Computed values

According to PBE0-D3(BJ)//ωB97X-D3(BJ), the electron-attachment-induced fragmentation of vapor-phase SiCl(OH)3 into Si(OH)3⁻ and neutral Cl (remark: not checked against measurements) has a thermochemical threshold at 0 K of 3.77 eV.

At the CCSD(T)//ωB97X-D3(BJ) level, the gas-phase dissociative ionization e⁻ + tmeda → (CH3)2NCHCH2N(CH3)2 + H⁺ + 2 e⁻ (parent molecule: tetramethylethylenediamine) shows a thermochemical threshold at 0 K of 17.41 eV.

At the PBE0-D3(BJ)//ωB97X-D3(BJ) level, the gas-phase ion-pair formation e⁻ + AlCl2(dmp) → AlCl(dmp)⁺ + Cl⁻ + e⁻ (dmp: 3-dimethylaminopropyl) (remark: not checked against measurements) shows a thermochemical threshold at 0 K of 7.09 eV.

According to r2SCAN-D4//ωB97X-D3(BJ), the gas-phase ion-pair formation e⁻ + GeH3(OtBu) → GeH3⁻ + OtBu⁺ (rearranged) + e⁻ (remark: not checked against measurements) has a thermochemical threshold at 0 K of 7.83 eV.

At the r2SCAN-D4//ωB97X-D3(BJ) level, the gas-phase dissociative electron attachment e⁻ + SnMeI2 → SnMeI + I⁻ (remark: not checked against measurements) shows a thermochemical threshold at 0 K of -1.39 eV.

At the ωB97M-V//ωB97X-D3(BJ) level, the gas-phase dissociative ionization e⁻ + GaCl2(NC4H8) → GaCl2 + NC4H8⁺ (rearranged) + 2 e⁻ (ligand: pyrrolidino) (remark: not checked against measurements) shows a thermochemical threshold at 0 K of 8.26 eV.

At the r2SCAN-D4//ωB97X-D3(BJ) level, the gas-phase dissociative electron attachment e⁻ + RhOCl2 → RhCl2 + O⁻ (remark: not checked against measurements) shows a thermochemical threshold at 0 K of 2.56 eV.

At the B2GP-PLYP-D3(BJ)//ωB97X-D3(BJ) level, the gas-phase ion-pair formation e⁻ + HfCl(OH)2 → Hf(OH)2⁺ + Cl⁻ + e⁻ (remark: not checked against measurements) shows a thermochemical threshold at 0 K of 8.16 eV.

According to B2GP-PLYP-D3(BJ)//ωB97X-D3(BJ), the gas-phase dissociative electron attachment e⁻ + Hf(OtBu)2 → Hf(OtBu) + OtBu⁻ (remark: not checked against measurements) has a thermochemical threshold at 0 K of 3.67 eV.

According to PBE0-D3(BJ)//ωB97X-D3(BJ), the gas-phase dissociative electron attachment e⁻ + Si(nPr)Cl2 → Si(nPr)Cl⁻ + Cl (remark: not checked against measurements) has a thermochemical threshold at 0 K of 2.54 eV.

According to PBE0-D3(BJ)//ωB97X-D3(BJ), the gas-phase ion-pair formation e⁻ + B(OMe)2 → B(OMe)⁺ + OCH3⁻ + e⁻ (remark: not checked against measurements) has a thermochemical threshold at 0 K of 11.17 eV.

According to CCSD(T)//ωB97X-D3(BJ), dissociative ionization of gaseous AlCl2(PH3) into AlCl(PH3) + Cl⁺ + 2 e⁻ by electron impact (remark: not checked against measurements) has a thermochemical threshold at 0 K of 16.30 eV.

At the B2GP-PLYP-D3(BJ)//ωB97X-D3(BJ) level, the gas-phase dissociative electron attachment e⁻ + RuI2(CO)3 → RuI2(CO)2⁻ + CO (remark: not checked against measurements) shows a thermochemical threshold at 0 K of -1.79 eV.

At the ωB97M-V//ωB97X-D3(BJ) level, the gas-phase dissociative electron attachment e⁻ + ZrCl2(NEt2) → ZrCl(NEt2) + Cl⁻ (remark: not checked against measurements; a ground state's spin is unsure) shows a thermochemical threshold at 0 K of 1.88 eV.

According to B2GP-PLYP-D3(BJ)//ωB97X-D3(BJ), the gas-phase DEA pathway from SnH2(CF3) to the fragment anion CF3⁻ and its neutral counterpart SnH2 (remark: not checked against measurements) has a thermochemical threshold at 0 K of -0.06 eV.

According to ωB97M-V//ωB97X-D3(BJ), the gas-phase ion-pair dissociation e⁻ + SOI2 → SI2⁺ + O⁻ + e⁻ (remark: not checked against measurements) has a thermochemical threshold at 0 K of 11.03 eV.

At the PBE0-D3(BJ)//ωB97X-D3(BJ) level, the gas-phase dissociative electron attachment e⁻ + SbClBr → SbCl + Br⁻ (remark: not checked against measurements) shows a thermochemical threshold at 0 K of -0.51 eV.

At the r2SCAN-D4//ωB97X-D3(BJ) level, the gas-phase dissociative ionization e⁻ + LaCl3(NH3) → LaCl2(NH3)⁺ + Cl + 2 e⁻ (remark: not checked against measurements) shows a thermochemical threshold at 0 K of 10.70 eV.

According to r2SCAN-D4//ωB97X-D3(BJ), the gas-phase ion-pair formation e⁻ + SiBr(OMe)2 → Si(OMe)2⁺ + Br⁻ + e⁻ (remark: not checked against measurements) has a thermochemical threshold at 0 K of 7.34 eV.

At the ωB97M-V//ωB97X-D3(BJ) level, the gas-phase dissociative ionization e⁻ + EtOH → CH3CHOH⁺ + H + 2 e⁻ (parent molecule: ethanol) shows a thermochemical threshold at 0 K of 10.60 eV.

At the PBE0-D3(BJ)//ωB97X-D3(BJ) level, the gas-phase dissociative ionization e⁻ + n-C4H10 → C2H5⁺ + C2H5 + 2 e⁻ (parent molecule: butane) shows a thermochemical threshold at 0 K of 11.72 eV.

At the PBE0-D3(BJ)//ωB97X-D3(BJ) level, the gas-phase dissociative ionization e⁻ + ZnMe2(OMe2) → ZnMe2 + Me2O⁺ + 2 e⁻ (remark: not checked against measurements) shows a thermochemical threshold at 0 K of 9.80 eV.

According to ωB97M-V//ωB97X-D3(BJ), the electron-attachment-induced fragmentation of vapor-phase WO2I into WO2⁻ and neutral I (remark: not checked against measurements; includes a large, rough spin-orbit shift) has a thermochemical threshold at 0 K of 1.16 eV.

At the r2SCAN-D4//ωB97X-D3(BJ) level, the Al(NH2)2⁺ + Cl + 2e⁻ channel in electron ionization of gaseous AlCl(NH2)2 (remark: not checked against measurements) shows a thermochemical threshold at 0 K of 11.93 eV.